Simulation summary

| compound | space group | system | functional | result | experimental value |
|---|---|---|---|---|---|
| rock-salt NbC | Fm-3m | +0.75% biaxial strain in the (001) plane | PBE | density 7.675 g/cm³; mean distance to the nearest neighbour 2.232 Å; shortest distance from Nb to its first shell of neighbours 2.232 Å; longest distance from Nb to its first shell of neighbours 2.255 Å; strain normal to the (001) plane -0.264 % | unstrained NbC (Fm-3m): density = 7.6 g/cm³ (given as specific gravity) |
| cubic TlCsCl3 | Fm-3m | +1% uniaxial strain along [110] | r2SCAN | density 4.230 g/cm³; mean distance to the nearest neighbour 2.906 Å; shortest distance from Cl to its first shell of neighbours 2.604 Å; longest distance from Cl to its first shell of neighbours 2.980 Å; mean transverse strain -0.379 % | - |
| tetragonal Al2Zn2Na | I4/mmm | - | LDA | density 3.815 g/cm³; mean distance to the nearest neighbour 2.669 Å; lattice constant a 3.882 Å; lattice constant c 12.00 Å; mean distance from the Na site to its 16 nearest neighbours 3.306 Å | - |
| cubic Nb3HfN4 | Pm-3m | - | PBEsol | density 9.959 g/cm³; mean distance to the nearest neighbour 2.203 Å; lattice constant a 4.407 Å; mean distance from the Nb site to its 6 nearest neighbours 2.203 Å | - |
| Li2HSeCl | Imma | - | PBEsol | density 2.199 g/cm³; mean distance to the nearest neighbour 2.015 Å; lattice constant a 6.381 Å; mean distance from the Se site to its first shell of neighbours 1.476 Å | - |
| hexagonal Al2Sn2AgPd | P-6m2 | - | PBE | density 6.689 g/cm³; mean distance to the nearest neighbour 2.720 Å; lattice constant a 4.396 Å; lattice constant c 7.501 Å; mean distance from the Pd site to its 11 nearest neighbours 3.056 Å | - |
| LiCrSSe | R3m | - | PBE | density 4.086 g/cm³; mean distance to the nearest neighbour 2.499 Å; lattice constant a 3.608 Å; lattice constant c 18.38 Å; mean distance from the Li site to its 6 nearest neighbours 2.693 Å | - |
| B1 AlAs | - | +1.5% biaxial strain in the (001) plane | PBEsol | density 4.565 g/cm³; mean distance to the nearest neighbour 2.609 Å; shortest distance from As to its first shell of neighbours 2.609 Å; longest distance from As to its first shell of neighbours 2.665 Å; strain normal to the (001) plane -0.613 % | unstrained AlAs (phase not stated): density = 3760 kg/m³ (4 K) |
| trigonal GeSiO4 | P321 | P321 order with 25% unlike pairs | r2SCAN | density 2.727 g/cm³; mean distance to the nearest neighbour 1.659 Å | - |
| monoclinic NiFeB8 | C2/m | - | PBEsol | density 4.482 g/cm³; mean distance to the nearest neighbour 1.753 Å; lattice constant a 6.971 Å; lattice constant b 3.027 Å; lattice constant c 7.116 Å; β of the conventional cell 97.11 ° | - |
| monoclinic GeZnO2 | P21/m | - | rVV10 | density 5.237 g/cm³; mean distance to the nearest neighbour 1.955 Å; lattice constant a 4.660 Å; lattice constant b 3.104 Å; lattice constant c 7.481 Å; β of the conventional cell 95.05 ° | - |
| Cu4CdMgSn2S8 | P-42m | - | PBEsol | density 4.485 g/cm³; mean distance to the nearest neighbour 2.327 Å; lattice constant a 5.512 Å; lattice constant c 10.78 Å; mean distance from the Mg site to its 4 nearest neighbours 2.457 Å | - |
| trigonal Sn6O | P-31c | - | PBEsol | density 7.501 g/cm³; mean distance to the nearest neighbour 2.482 Å; lattice constant a 5.879 Å; lattice constant c 10.77 Å; mean distance from the Sn site to its first shell of neighbours 2.482 Å | - |
| GeGaSb3Te7 | P3m1 | - | rev-vdW-DF2 | density 6.376 g/cm³; mean distance to the nearest neighbour 2.974 Å; lattice constant a 4.246 Å; lattice constant c 23.37 Å; mean distance from the Ga site to its 6 nearest neighbours 2.933 Å | - |
| CaTi2SnO6 | Fm-3m | - | PBEsol | density 5.003 g/cm³; mean distance to the nearest neighbour 2.098 Å; lattice constant a 7.749 Å; mean distance from the Ca site to its 12 nearest neighbours 2.740 Å | - |
| rhombohedral Mg2SiCO6 | R32 | - | PBE | density 2.940 g/cm³; mean distance to the nearest neighbour 1.567 Å; lattice constant a 4.887 Å; lattice constant c 15.13 Å; mean distance from the Mg site to its 6 nearest neighbours 2.144 Å | - |
| orthorhombic Zr2HfGeO8 | Imm2 | - | PBE | density 6.395 g/cm³; mean distance to the nearest neighbour 2.000 Å; lattice constant a 6.769 Å; lattice constant b 6.770 Å; lattice constant c 6.364 Å; mean distance from the Zr site to its 6 nearest neighbours 2.105 Å | - |
| tetragonal SnCdO2 | P4mm | - | rev-vdW-DF2 | density 6.271 g/cm³; mean distance to the nearest neighbour 2.224 Å; lattice constant a 3.975 Å; lattice constant c 4.410 Å; mean distance from the Cd site to its 4 nearest neighbours 2.235 Å | - |
| cubic VO2 | Fd-3m | - | r2SCAN | density 4.082 g/cm³; mean distance to the nearest neighbour 1.930 Å; lattice constant a 8.142 Å; mean distance from the V site to its 6 nearest neighbours 1.930 Å | VO2 (monoclinic, P21/c): density = 4.65 g/cm³ (X-ray density) |
| Na3In | Fm-3m | - | PBEsol | density 2.663 g/cm³; mean distance to the nearest neighbour 3.339 Å; lattice constant a 7.710 Å; mean distance from the In site to its 8 nearest neighbours 3.339 Å | - |
| orthorhombic Zr2YNaO6 | Amm2 | - | PBE | density 4.545 g/cm³; mean distance to the nearest neighbour 2.091 Å; lattice constant a 8.283 Å; lattice constant b 5.741 Å; lattice constant c 5.998 Å; mean distance from the Y site to its 5 nearest neighbours 2.335 Å | - |
| rhombohedral SnPbCSe | R3m | - | rev-vdW-DF2 | density 6.686 g/cm³; mean distance to the nearest neighbour 2.465 Å; lattice constant a 3.700 Å; lattice constant c 26.20 Å; mean distance from the Se site to its 4 nearest neighbours 2.859 Å | - |
| monoclinic CSi2O6 | C2 | - | PBE | density 2.825 g/cm³; mean distance to the nearest neighbour 1.499 Å; lattice constant a 7.670 Å; lattice constant b 4.888 Å; lattice constant c 5.149 Å; β of the conventional cell 90.96 ° | - |
| NiAuIn | P3m1 | - | PBEsol | density 12.91 g/cm³; mean distance to the nearest neighbour 2.652 Å; lattice constant a 4.446 Å; lattice constant c 5.567 Å; mean distance from the Au site to its 14 nearest neighbours 2.946 Å | - |
| monoclinic CdSiO3 | C2/c | at 2 GPa | PBE | density 4.985 g/cm³; mean distance to the nearest neighbour 1.745 Å; shortest distance from Cd to another atom 2.141 Å | CdSiO3 (P21/c) at ambient pressure: density = 5100 kg/m³ |
| Ga3NPAs | Cm | - | PBEsol | density 5.129 g/cm³; mean distance to the nearest neighbour 2.137 Å; lattice constant a 19.18 Å; lattice constant b 3.665 Å; lattice constant c 6.426 Å; β of the conventional cell 109.4 ° | - |
| ilmenite NiTiO3 | - | - | PBEsol | density 5.234 g/cm³; mean distance to the nearest neighbour 1.904 Å; lattice constant a 5.006 Å; lattice constant c 13.56 Å; mean distance from the Ni site to its 6 nearest neighbours 2.035 Å | density = 5.097 g/cm³, a = 5.031, c = 13.788 Å (ilmenite, 298 K) |
| trigonal Pb3C2Ge | P3m1 | - | rev-vdW-DF2 | density 8.570 g/cm³; mean distance to the nearest neighbour 2.388 Å; lattice constant a 3.953 Å; mean distance from the Pb site to its first shell of neighbours 2.370 Å | - |
| trigonal Sn2TaTe6 | P-3m1 | - | PBE+D3(BJ) | density 7.602 g/cm³; mean distance to the nearest neighbour 2.912 Å; lattice constant a 3.917 Å; lattice constant c 19.46 Å; mean distance from the Te site to its 3 nearest neighbours 2.917 Å | - |
| tetragonal PbPt2YP | P4/nmm | - | PBEsol | density 11.97 g/cm³; mean distance to the nearest neighbour 2.652 Å; lattice constant a 4.443 Å; lattice constant c 10.08 Å; mean distance from the Pb site to its 5 nearest neighbours 2.687 Å | - |
| tetragonal Li2Na2SeTe | P4mm | - | LDA | density 3.509 g/cm³; mean distance to the nearest neighbour 2.725 Å; lattice constant a 4.262 Å; lattice constant c 6.940 Å; mean distance from the Li site to its 12 nearest neighbours 2.960 Å | - |
| hexagonal InS | P63mc | - | r2SCAN | density 4.409 g/cm³; mean distance to the nearest neighbour 2.639 Å; lattice constant a 3.944 Å; lattice constant c 8.214 Å; shortest distance from In to another atom 2.639 Å | InS (Pnnm): density = 5.18 g/cm³ |